DFT results

r²SCAN gives rhombohedral Pb4SnSe2Te3 (space group R-3m) (+0.75% biaxial strain in the (0001) plane) an energy relative to the unstrained cell of 0.736 meV/atom and a mean in-plane stress, positive in tension of 0.497 GPa.
PET-OMAD-S (machine-learned potential) gives CuInTe2 (space group Pmn21) (+1.5% biaxial strain in the (001) plane) an energy relative to the unstrained cell of 1.620 meV/atom and a mean in-plane stress, positive in tension of 0.596 GPa.
PET-MAD-S 1.6 (machine-learned potential) predicts that rhombohedral CaTcF6 (space group R-3) (-1% biaxial strain in the (0001) plane) has an energy relative to the unstrained cell of 0.381 meV/atom and a mean in-plane stress, positive in tension of -0.339 GPa.
MACE-MPA-0 (machine-learned potential) gives monoclinic Hf2MoWO10 (space group Pm) (+1% biaxial strain in the (001) plane, other dimensions held) an energy relative to the unstrained cell of 3.059 meV/atom and a mean in-plane stress, positive in tension of 3.533 GPa.
GGA-PBEsol predicts that monoclinic MgSn3PbSe5 (space group Cm) (+1% uniaxial strain along [001], other dimensions held) has an energy relative to the unstrained cell of 0.587 meV/atom and a uniaxial stress, positive in tension of 0.771 GPa.
MACE-MPA-0 (machine-learned potential) predicts that rhombohedral AlB3As4 (space group R3m) (+3% uniaxial strain along [1-100]) has an energy relative to the unstrained cell of 5.035 meV/atom and a uniaxial stress, positive in tension of 3.381 GPa.
MACE-MPA-0 (machine-learned potential) predicts that inverse spinel Mg2TiO4 (space group Imma) (-3% biaxial strain in the (010) plane) has an energy relative to the unstrained cell of 19.40 meV/atom and a mean in-plane stress, positive in tension of -9.536 GPa.
PET-OMAD-S (machine-learned potential) gives trigonal SrNiSO6 (space group P312) (+1% biaxial strain in the (0001) plane) an energy relative to the unstrained cell of 2.216 meV/atom and a mean in-plane stress, positive in tension of 3.090 GPa.